MgHgS2 (R3m) / N12 / calculated lowest direct bandgap 1.059 eV
ordered Sr2TeBr1.5Cl0.5 (Cm) / rVV10 / maximum zone-centre vibrational frequency of the computational cell 172.8 1/cm / mixing enthalpy with respect to P-3m1 Sr2TeBr2 and P-3m1 Sr2TeCl2 3.649 meV/atom